r2SCAN meta-GGA run on AlZr2 (space group No. 140) finished: cell volume per atom = 21 Å³ per atom